Simulation summary

At the scalar-relativistic LDA level, an isolated system of one neutral hydrogen atom and one neutral carbon atom (lowest state found, referenced to the free atoms) (remark: not checked against measurements) shows an interaction energy at a separation of 0.25 Å of 128.2 eV, an interaction energy at a separation of 0.3 Å of 89.16 eV, an interaction energy at a separation of 0.35 Å of 62.75 eV, an interaction energy at a separation of 0.4 Å of 44.24 eV, an interaction energy at a separation of 0.45 Å of 31.01 eV and an interaction energy at a separation of 0.5 Å of 21.42 eV. At the scalar-relativistic Hartree-Fock level, an isolated system of one neutral lutetium atom and one neutral bismuth atom (lowest state found, referenced to the free atoms) (remark: not checked against measurements) shows an interaction energy at a separation of 0.45 Å of 7799.4 eV, an interaction energy at a separation of 0.5 Å of 5453.2 eV, an interaction energy at a separation of 0.6 Å of 2795.8 eV, an interaction energy at a separation of 0.7 Å of 1552.6 eV, an interaction energy at a separation of 0.8 Å of 903.9 eV and an interaction energy at a separation of 0.9 Å of 547.6 eV. According to scalar-relativistic ωB97M-V, an isolated system of one neutral yttrium atom and one neutral silver atom (lowest state found, referenced to the free atoms) (remark: not checked against measurements) has an interaction energy at a separation of 1.3 Å of 53.46 eV, an interaction energy at a separation of 1.4 Å of 35.14 eV, an interaction energy at a separation of 1.5 Å of 23.15 eV, an interaction energy at a separation of 1.6 Å of 15.23 eV, an interaction energy at a separation of 1.8 Å of 6.500 eV and an interaction energy at a separation of 2 Å of 2.329 eV. According to scalar-relativistic MP2, an isolated pair of neutral B and P atoms (lowest electronic state found, relative to the separate atoms) (remark: not checked against measurements) has an interaction energy at a separation of 0.35 Å of 587.0 eV, an interaction energy at a separation of 0.4 Å of 418.7 eV, an interaction energy at a separation of 0.45 Å of 304.3 eV, an interaction energy at a separation of 0.5 Å of 225.5 eV, an interaction energy at a separation of 0.6 Å of 131.4 eV and an interaction energy at a separation of 0.7 Å of 82.13 eV. At the scalar-relativistic r²SCAN level, an isolated system of one neutral chlorine atom and one neutral mercury atom (lowest state found, referenced to the free atoms) (remark: not checked against measurements) shows an interaction energy at a separation of 0.7 Å of 644.3 eV, an interaction energy at a separation of 0.8 Å of 387.5 eV, an interaction energy at a separation of 0.9 Å of 237.5 eV, an interaction energy at a separation of 1 Å of 149.5 eV, an interaction energy at a separation of 1.1 Å of 96.31 eV and an interaction energy at a separation of 1.2 Å of 62.84 eV. At the scalar-relativistic ωB97M-V level, an isolated pair of neutral Be and Bi atoms (lowest electronic state found, relative to the separate atoms) (remark: not checked against measurements) shows an interaction energy at a separation of 0.45 Å of 780.3 eV, an interaction energy at a separation of 0.5 Å of 584.3 eV, an interaction energy at a separation of 0.6 Å of 345.2 eV and an interaction energy at a separation of 0.7 Å of 208.5 eV. According to scalar-relativistic Hartree-Fock, an isolated pair of neutral Kr and Ta atoms (lowest electronic state found, relative to the separate atoms) (remark: not checked against measurements) has an interaction energy at a separation of 0.8 Å of 549.9 eV, an interaction energy at a separation of 0.9 Å of 346.0 eV and an interaction energy at a separation of 1 Å of 224.2 eV. At the scalar-relativistic Hartree-Fock level, an isolated neutral V–V atom pair (lowest state found, referenced to the free atoms) (remark: not checked against measurements) shows an interaction energy at a separation of 1.1 Å of 39.15 eV, an interaction energy at a separation of 1.2 Å of 25.50 eV, an interaction energy at a separation of 1.3 Å of 17.37 eV, an interaction energy at a separation of 1.4 Å of 12.24 eV, an interaction energy at a separation of 1.5 Å of 8.953 eV and an interaction energy at a separation of 1.6 Å of 6.795 eV. According to scalar-relativistic r²SCAN, an isolated pair of neutral Y and Bi atoms (lowest electronic state found, relative to the separate atoms) (remark: not checked against measurements; lacks spin-orbit coupling, which matters here) has an interaction energy at a separation of 1.8 Å of 13.61 eV, an interaction energy at a separation of 2 Å of 5.044 eV, an interaction energy at a separation of 2.2 Å of 0.696 eV, an interaction energy at a separation of 2.4 Å of -1.312 eV and an interaction energy at a separation of 2.6 Å of -1.989 eV. According to scalar-relativistic ωB97M-V, an isolated system of one neutral boron atom and one neutral niobium atom (lowest state found, referenced to the free atoms) (remark: not checked against measurements) has an interaction energy at a separation of 1.5 Å of -0.946 eV and an interaction energy at a separation of 1.6 Å of -2.023 eV. According to scalar-relativistic CCSD(T), an isolated system of one neutral chlorine atom and one neutral argon atom (lowest state found, referenced to the free atoms) (remark: not checked against measurements) has an interaction energy at a separation of 1.1 Å of 56.17 eV, an interaction energy at a separation of 1.2 Å of 37.24 eV, an interaction energy at a separation of 1.3 Å of 25.55 eV, an interaction energy at a separation of 1.4 Å of 18.34 eV, an interaction energy at a separation of 1.5 Å of 13.49 eV and an interaction energy at a separation of 1.6 Å of 9.613 eV. At the scalar-relativistic ωB97M-V level, an isolated system of one neutral tin atom and one neutral xenon atom (lowest state found, referenced to the free atoms) (remark: not checked against measurements) shows an interaction energy at a separation of 2.4 Å of 1.927 eV, an interaction energy at a separation of 2.6 Å of 0.820 eV, an interaction energy at a separation of 2.8 Å of 0.280 eV, an interaction energy at a separation of 3 Å of 0.030 eV and an interaction energy at a separation of 3.25 Å of -0.086 eV. According to scalar-relativistic PBE0, an isolated system of one neutral magnesium atom and one neutral nickel atom (lowest state found, referenced to the free atoms) (remark: not checked against measurements) has an interaction energy at a separation of 1 Å of 51.38 eV, an interaction energy at a separation of 1.1 Å of 31.64 eV, an interaction energy at a separation of 1.2 Å of 19.96 eV, an interaction energy at a separation of 1.3 Å of 12.84 eV, an interaction energy at a separation of 1.4 Å of 8.351 eV and an interaction energy at a separation of 1.5 Å of 5.450 eV. According to scalar-relativistic PBE0, an isolated system of one neutral neon atom and one neutral lutetium atom (lowest state found, referenced to the free atoms) (remark: not checked against measurements) has an interaction energy at a separation of 0.25 Å of 6804.6 eV, an interaction energy at a separation of 0.3 Å of 4393.8 eV, an interaction energy at a separation of 0.35 Å of 2912.5 eV, an interaction energy at a separation of 0.4 Å of 1999.4 eV, an interaction energy at a separation of 0.45 Å of 1419.3 eV and an interaction energy at a separation of 0.5 Å of 1031.7 eV. According to scalar-relativistic Hartree-Fock, an isolated system of one neutral vanadium atom and one neutral platinum atom (lowest state found, referenced to the free atoms) (remark: not checked against measurements) has an interaction energy at a separation of 0.3 Å of 9987.5 eV, an interaction energy at a separation of 0.35 Å of 6668.5 eV, an interaction energy at a separation of 0.4 Å of 4551.2 eV, an interaction energy at a separation of 0.45 Å of 3191.4 eV, an interaction energy at a separation of 0.5 Å of 2303.1 eV and an interaction energy at a separation of 0.6 Å of 1269.6 eV. According to scalar-relativistic Hartree-Fock, an isolated system of one neutral technetium atom and one neutral lead atom (lowest state found, referenced to the free atoms) (remark: not checked against measurements; lacks spin-orbit coupling, which matters here) has an interaction energy at a separation of 1.1 Å of 197.7 eV, an interaction energy at a separation of 1.2 Å of 133.1 eV, an interaction energy at a separation of 1.3 Å of 90.89 eV, an interaction energy at a separation of 1.4 Å of 62.84 eV, an interaction energy at a separation of 1.5 Å of 43.25 eV and an interaction energy at a separation of 1.6 Å of 29.48 eV.